Calculations on CsN₂V (Fd-3m) with HSE06 hybrid DFT yield a max. Γ phonon freq. (computed cell) of 1072 cm^-1.
Calculations on Sb2S2Te (Cm) with rVV10 yield a max. Γ phonon freq. (computed cell) of 234.2 cm^-1.
With r2SCAN meta-GGA, we obtain for AuCsO₂ (Cmcm) a max. Γ phonon freq. (computed cell) of 600.2 cm^-1.
With GGA-PBEsol, we obtain for Hf₂O₈SiZr (I-4) a max. Γ phonon freq. (computed cell) of 830.8 cm^-1 and an excess enthalpy over a mechanical mixture of I-42m Zr₃SiO₈ and I-42m Hf₃SiO₈ of -0.433 meV atom⁻¹.